Calculated properties

When Zn3HgSe2Te2 (Amm2) (on the lattice of Cd3HgSe2Te2) is calculated with r2SCAN, the median ħω of optical transitions is 3.453 eV. We ran mTASK on ordered Sn0.75Ge0.25Te (P2/c) (+3% axial strain in the [001] direction) and found that its median ħω of optical transitions is 1.943 eV. We ran HSE06+BSE on Sr2Ca2AsBiO (I4mm) (biaxially strained by +3% in the (110) plane) and found that its median ħω of optical transitions is 3.385 eV. When BaZrTiO5 (C2/c) is calculated with r2SCAN, the median ħω of optical transitions is 8.127 eV. We ran MS-B86bl on Ba5Bi2OSe (P4/mmm) and found that its median ħω of optical transitions is 3.311 eV. When CuNbO3 (P21/c) (biaxially strained by +2% in the (001) plane, cell otherwise fixed) is calculated with PBEsol, the median ħω of optical transitions is 3.079 eV, the energy relative to the unstrained structure is 10.75 meV per atom and the average in-plane stress (tensile positive) is 7.845 GPa. When InBiSb2S3Te3 (Cm) (Cm chemical order, 67% hetero-pairs) is calculated with PBE0, the median ħω of optical transitions is 3.279 eV. When PdGeS3 (C2/m) is calculated with SCAN, the median ħω of optical transitions is 4.711 eV. We ran TM on Cd5S4Se (I4/m) (+2% uniaxial strain along [001]) and found that its median ħω of optical transitions is 4.487 eV, its energy relative to the unstrained structure is 2.526 meV per atom and its uniaxial stress (tension positive) is 2.119 GPa. When Cu2ZnGeS4 (Ama2) (biaxially strained by -3% in the (001) plane, cell otherwise fixed) is calculated with PBEsol, the median ħω of optical transitions is 4.285 eV, the energy relative to the unstrained structure is 21.25 meV per atom and the average in-plane stress (tensile positive) is -6.432 GPa. We ran PBEsol on SrPbZn2Cl8 (I-4) (fixed SrCaZn2Cl8 cell) and found that its median ħω of optical transitions is 8.160 eV. When CdHg2Zn3Se6 (Pmm2) is calculated with Hartree-Fock, the median ħω of optical transitions is 12.55 eV. We ran PBEsol on AgAsF4 (P4/mmm) and found that its median ħω of optical transitions is 6.590 eV. When ordered Ga0.6Al0.4P0.8Sb0.2 (R3m) (biaxially strained by -1.5% in the (11-20) plane) is calculated with r2SCAN, the median ħω of optical transitions is 4.738 eV, the energy relative to the unstrained structure is 5.559 meV per atom and the average in-plane stress (tensile positive) is -2.659 GPa. When α-GeS is calculated with HSE06+BSE, the median ħω of optical transitions is 4.194 eV. When Ag3P11 (Cm) (biaxially strained by +2% in the (100) plane, cell otherwise fixed) is calculated with PBEsol, the median ħω of optical transitions is 3.533 eV, the energy relative to the unstrained structure is 6.603 meV per atom and the average in-plane stress (tensile positive) is 2.635 GPa. When YGeTaO6 (P312) (-3% biaxial strain in the (0001) plane, other dimensions held) is calculated with PBEsol, the median ħω of optical transitions is 9.006 eV, the energy relative to the unstrained structure is 35.04 meV per atom and the average in-plane stress (tensile positive) is -15.87 GPa. When NiAs-type BaO (P63/mmc) (-2.4% biaxial strain in the (11-20) plane) is calculated with LDA, the median ħω of optical transitions is 7.232 eV, the energy relative to the unstrained structure is 9.964 meV per atom and the average in-plane stress (tensile positive) is -3.365 GPa. When Li4CdN2 (C2/m) (biaxially strained by -1.2% in the (0001) plane) is calculated with HSE06+BSE, the median ħω of optical transitions is 4.145 eV. We ran B3PW91 on ScB3N4 (Amm2) (Ima2 atomic arrangement) and found that its median ħω of optical transitions is 8.486 eV. When downeyite (SeO2) is calculated with r2SCAN+D3(BJ), the median ħω of optical transitions is 7.221 eV. When Tl2ZnF4 (I4/mmm) (biaxially strained by +1% in the (001) plane) is calculated with HSE06+BSE, the median ħω of optical transitions is 6.600 eV. We ran LDA on CSe (Pnma) (at 0.5 GPa) and found that its median ħω of optical transitions is 4.531 eV. When SbInO3 (Pnma) is calculated with HSE06+BSE, the median ħω of optical transitions is 6.064 eV. When CsRb2Au3Sb2 (R-3m) (fixed CsK2Au3Sb2 cell) is calculated with OFR2, the median ħω of optical transitions is 2.972 eV. When CsKSeF6 (P312) is calculated with r2SCAN, the median ħω of optical transitions is 8.893 eV. When beta-PbO (Pbcm) (+2% axial strain in the [010] direction) is calculated with r2SCAN+rVV10, the median ħω of optical transitions is 5.303 eV, the energy relative to the unstrained structure is 0.635 meV per atom and the uniaxial stress (tension positive) is 0.752 GPa. We ran r2SCAN on Li2HgSiSe4 (Pmn21) and found that its median ħω of optical transitions is 5.690 eV. When double perovskite Ba2MgWO6 (Fm-3m) is calculated with HSE06, the median ħω of optical transitions is 10.26 eV. When NaBrF2 (R-3m) (biaxially strained by -3.6% in the (0001) plane, cell otherwise fixed) is calculated with PBEsol, the median ħω of optical transitions is 7.868 eV, the energy relative to the unstrained structure is 10.42 meV per atom and the average in-plane stress (tensile positive) is -2.337 GPa. When Mg2InSbO6 (R3) (+1% axial strain in the [0001] direction) is calculated with r2SCAN, the median ħω of optical transitions is 9.787 eV, the energy relative to the unstrained structure is 0.683 meV per atom and the uniaxial stress (tension positive) is 2.234 GPa. We ran LAK on SnTiO3 (R-3c) and found that its median ħω of optical transitions is 5.175 eV.